DFT results

[PBEsol+U] Cu2MgS2Se2Si [No. 42]: electron effective mass = 0.20 m0
[r²SCAN] Sc3CoAl5 [Amm2], Ni substituting for Co, 1 in 4: density of states within about 0.4 eV of the Fermi energy = 0.449 states/eV per atom
[HSE12s] Ga2RhSr6 [No. 157]: density of states within about 0.4 eV of the Fermi energy = 0.583 states/eV per atom
[PBEsol] Pb6Se7Sn2Te [No. 6], selenium-site sulfur (site 4 of 7), site fraction 1/14: theoretical E_gap (HOMO-LUMO) = 0.040 eV
[r²SCAN] FeTi2V3 [No. 166]: density of states within about 0.4 eV of the Fermi energy = 1.038 states/eV per atom
[r²SCAN] Ba2In4IrPd [No. 38], (010)-oriented surface, t_film = 11.3 Å: density of states within about 0.2 eV of the Fermi energy = 0.575 states/eV per atom
[r2SCAN+D3(BJ)-ATM] calcium thiosilicate [No. 70], calcium-site silver, site fraction 1/8: total magnetic moment per cell = 1 Bohr magnetons, maximum site-projected spin moment = 0.235 Bohr magnetons
[HSE06] RuPt12Pd3 [P4/mmm]: density of states within about 0.4 eV of the Fermi energy = 1.081 states/eV per atom
[PBEsol] N2O3Sc4 [No. 12] (remark: doubtful): directionally averaged hole effective mass (harmonic mean) = 3.257 m0
[HSE06] WIr3Co2 [C2/m], (110) surface, 5.1 Å film: density of states within about 0.2 eV of the Fermi energy = 0.459 states/eV per atom, spin polarization around the Fermi energy = -0.80 %, maximum site-projected spin moment = 2.474 Bohr magnetons
[r²SCAN] MoTa [No. 12], (010)-oriented surface, t_film = 4.5 Å: surface energy γ = 2.92 J m⁻²
[PBEsol] HfIrNiPt [No. 47], platinum-site iron, site fraction 1/8: ΔE_sub = 1.39 eV
[LDA] FeCoAl [P3m1], neutral Fe-on-Co antisite (14-fold site), 36-atom cell, from the pure elements (remark: doubtful: it includes the strain energy of another functional's geometry): E_form = 0.38 eV
[PBEsol] Mo2Ru5 [No. 166]: volume = 14.0 Å³/atom
[LDA] AsPRh [No. 14], (001)-oriented surface, t_film = 11.0 Å: workfunction = 5.11 eV
[HSE06] Cs2MgFeC6N6 [Fm-3m], neutral C vacancy, 32-atom cell: theoretical widest gap in the density of states around EF = 4.081 eV, theoretical E_gap (HOMO-LUMO) = 4.081 eV, total magnetic moment per cell = 2 Bohr magnetons, maximum site-projected spin moment = 1.238 Bohr magnetons
[MS1] Ga3Al3PAs5 [P1], S substituting for As (site 2 of 5), 1 in 10: theoretical widest gap in the density of states around EF = 1.298 eV, theoretical E_gap (HOMO-LUMO) = 0.000 eV
[vdW-DF] CaSnF6 [Fm-3m], In substituting for Sn, 1 in 4: total magnetic moment per cell = 1 Bohr magnetons, maximum site-projected spin moment = 0.134 Bohr magnetons
[r2SCAN-L] Al4NiRh2Ru [No. 99]: density of states within about 0.4 eV of the Fermi energy = 0.308 states/eV per atom
[PET-MAD-S 1.6 (machine-learned potential)] Cu2HfSi2 [No. 139], (100)-oriented surface, t_film = 7.4 Å: surface energy γ = 1.92 J m⁻²
[PET-OMat-S (machine-learned potential)] Ti4VIr3 [I4/mmm], (100) surface, 10.8 Å film: surface energy γ = 2.05 J m⁻²
[PBEsol] Cd2S3Se3Zn4 [No. 6], selenium-site antimony (site 2 of 3), site fraction 1/6: ΔE_sub = 2.25 eV
[PBEsol] ScNi2Sb [Fm-3m]: density of states within about 0.4 eV of the Fermi energy = 0.479 states/eV per atom
[PET-MAD-S 1.6 (machine-learned potential)] BaSr3Sn2Te6 [P1]: bulk modulus K = 30 GPa
[TASK] Bi4O11V2 [No. 2], vanadium-site tungsten, site fraction 1/4 (remark: doubtful: differences from other cells or methods may come from unequal k-meshes, smearings or other settings): maximum site-projected spin moment = 0.980 Bohr magnetons
[LAK] Cr4Nb5Ta7 [No. 215] (remark: doubtful: it includes the strain energy of another functional's geometry): heat of formation = 0.26 eV atom⁻¹
[r2SCAN+rVV10] BeS4Zn3 [No. 121], (100)-oriented surface, t_film = 5.2 Å: ionization potential (IP) = 6.42 eV
[SG4] SeTe4Zn5 [No. 8]: theoretical widest gap in the density of states around EF = 1.138 eV, theoretical E_gap (HOMO-LUMO) = 1.138 eV
[SCAN] AlB2-type hafnium diboride, hafnium-site iridium, site fraction 1/8: density of states within about 0.4 eV of the Fermi energy = 0.190 states/eV per atom
[HSE06] GeMn4S8 [No. 216], (001)-oriented surface, t_film = 9.3 Å: density of states within about 0.2 eV of the Fermi energy = 0.223 states/eV per atom, spin polarization around the Fermi energy = 90.66 %, maximum site-projected spin moment = 4.053 Bohr magnetons
[PBEsol] Ag5Se2S [Imm2], (100) surface, 10.9 Å film (remark: doubtful: the cells may differ in a second way, such as a distortion that only some of them made, so their differences needn't come from the stated change): workfunction = 5.30 eV
[r²SCAN] Au5Cu6Pt [No. 71], (001)-oriented surface, t_film = 11.8 Å (remark: doubtful): density of states within about 0.2 eV of the Fermi energy = 0.277 states/eV per atom